Compound	Space group	Case	Functional	Remark	Result
Y2RuNi3P4	P-4m2	neutral P vacancy (site 1 of 3), 30-atom cell	r2SCAN	-	DOS within ~0.4 eV of EF 0.483 states/eV per atom
NbReS2Te2	Imm2	-	optPBE-vdW	-	DOS within ~0.4 eV of EF 0.540 states/eV per atom
La3GaO	P4/mmm	(110) facet, 8.0 Å thick	HSE06	doubtful: it includes the strain energy of another functional's geometry	surface energy per unit area 0.60 J/m2
Hf2Co3NiSi4	P-4m2	-	PBEsol	-	DOS within ~0.4 eV of EF 0.586 states/eV per atom; degree of spin polarisation around EF 0.68 %; largest local magnetic moment (spin contribution) 0.343 Bohr magnetons
KLiCu2Cl4	I222	-	LDA	-	bulk modulus B 20 GPa
Ca4H3F5	P-43m	-	r2SCAN0	-	median energy of optical transitions 13.08 eV
TiSnS2Se2	Cm	P_{S} (site 3 of 3), 1 out of 12	PBEsol	-	substitution energy 1.38 eV
Ga5AlAs3Sb3	P3m1	Al_{Sb}^× (next to 1 Al and 3 Ga), pure-element reservoirs, 48-atom supercell	PBEsol+D3	doubtful: it includes the strain energy of another functional's geometry	energy of formation 1.35 eV
HNiOF	R3m	v_{O}^×, pure-element reservoirs, 28-atom supercell	r2SCAN	-	energy of formation 4.03 eV
AgBGeO4	I-4	Be_{B}, 1 out of 4	PBEsol	-	cell spin magnetic moment 1 Bohr magnetons; largest local magnetic moment (spin contribution) 0.143 Bohr magnetons
ZrCrAlC	P-6m2	neutral Al vacancy (18-fold site), 32-atom cell, from the pure elements	PBEsol	-	energy of formation 2.41 eV
MnCo	Pmma	(100) facet, 5.8 Å thick	PBEsol+DMFT	-	largest paramagnetic-state d-shell local moment at long times 2.176 Bohr magnetons; max. d-shell μ_inst 2.875 Bohr magnetons
TiNi3Si4	Pmc2_1	v_{Ni}^× (8-fold site), pure-element reservoirs, 32-atom supercell	PBEsol	-	energy of formation 1.84 eV
Sc3ZrSb2	P-4m2	Zr_{i}^×, periodic cell with 24 atoms	r2SCAN	doubtful: a label or description may not fit the structure that was computed	greatest distance moved by any host atom 2.348 Å
MgSnN2	-	(100) film, about 9 Å thick ({10-10} on the underlying hexagonal axes), with Ge for the outermost Sn	HSE06	-	valence band maximum below the vacuum level 5.56 eV
MnIr5	-	(010) surface slab, ca. 11 Å thick, outermost iridium exchanged for rhodium	vdW-DF-cx	-	total magnetic moment per atom 0.34 μ_B/atom
paolovite (Pd2Sn)	-	Al_{Sn}, 1 out of 8	r2SCAN+D3(BJ)+SOC	doubtful: it includes the strain energy of another functional's geometry	substitution energy -0.80 eV
Cu2HfS3	P21/m	-	SevenNet-l3i5 (machine-learned potential)	-	volume 19.0 Å³/atom
InBiSe2	Cm	-	MACE-MPA-0 (machine-learned potential)	-	G_VRH 12.24 GPa; E_VRH 32.33 GPa; ν_VRH 0.321; longitudinal wave speed cL in a polycrystal 2.664 km s⁻¹; transverse sound velocity vt of the polycrystalline aggregate 1.369 km s⁻¹; elastic-constant Debye temperature TD 145.9 K
YbAuIn2	Cmcm	-	HSE06	-	DOS within ~0.4 eV of EF 0.263 states/eV per atom
InAl2BAs4	R3m	(11-20) facet, 3.9 Å thick	HSE12	-	calculated band gap 2.48 eV
Ti5Co3Al2	P4/mmm	-	r2SCAN	doubtful: two programs disagree under PBEsol	DOS within ~0.2 eV of EF 0.681 states/eV per atom
Hf2TiN	Immm	(010) facet, 4.1 Å thick	PBEsol	-	surface energy per unit area 1.97 J/m2
YFePdSi2	I-4m2	-	HISS	-	calculated band gap 0.00 eV
Sn5BiSb4	I4/mmm	-	PET-OMat-S (machine-learned potential)	-	volume 30.1 Å³/atom
ordered Sc0.5Ga0.5N	Cm	(010) facet, 5.1 Å thick	SG4	-	valence band maximum below the vacuum level 4.24 eV
Nb3Au2	I4/mmm	Ir_{Au}, 25% Ir doping	r2SCAN	-	DOS within ~0.4 eV of EF 0.702 states/eV per atom
CaPtN	P4_2/mmc	-	r2SCAN	-	lattice parameter a 3.780 Å; c 7.052 Å
Sr3SeF3	R-3	Cl_{F}, 1 out of 12	HSE06	-	calculated widest gap in the density of states around EF 2.415 eV; calculated E_gap (HOMO-LUMO) 1.446 eV
ScInO3	R3	F_{O} (site 2 of 2), 1 out of 24	HSE06	doubtful: the cell isn't fully relaxed	calculated widest gap in the density of states around EF 3.737 eV; calculated E_gap (HOMO-LUMO) 0.000 eV
Mo2SSe2Te	-	isolated sheet	r2SCAN	doubtful	valence band maximum below the vacuum level 5.09 eV
Mo5Cr3N8	Pmm2	v_{Cr}^× (site 2 of 2), periodic cell with 32 atoms	HSE06	-	DOS within ~0.4 eV of EF 0.233 states/eV per atom; degree of spin polarisation around EF 10.81 %; cell spin magnetic moment 7.669 Bohr magnetons; largest local magnetic moment (spin contribution) 2.472 Bohr magnetons